Simulation summary

r2SCAN run on MoB3 [R-3m], (11-23) surface finished: vacuum work function = 4.7 eV
r2SCAN run on Nb6AlC4 [Cmcm] finished: r2SCAN electron-phonon resistivity at room temperature in the lowest-resistivity direction = 46.72 μΩ-cm
r2SCAN run on KCuZnTe2 [I-4m2] finished: high-frequency dielectric constant = 6.67
HSE06 run on rhombohedral AlInZn3O6 [R3m] finished: net magnetization = 0.0 μB per atom
r2SCAN run on Sc2Mo [P4/nmm] finished: spin polarization of the current (negative for minority spin) = -8 %, lowest plasma frequency ω_p along any direction = 1.90 eV, maximum directional plasma frequency ω_p,max = 3.09 eV, ρλ figure of merit = 19.9 10⁻¹⁶ Ω m², best-axis ρλ product = 16.2 10⁻¹⁶ Ω m², ρλ along the worst axis = 36.0 10⁻¹⁶ Ω m²
r²SCAN+DMFT at 600 K with a fixed double counting run on orthorhombic Co2Ge [Pnma] finished: relative resistivity variation (assumed scattering rate 1/τ → 0.1/τ) = 56 %
r2SCAN run on stannite CdAg2GeSe4 [I-42m], (001) surface finished: surface energy per unit area = 0.2 J/m2
r2SCAN run on Np [Pnma] finished: formation energy = 0.0 eV atom⁻¹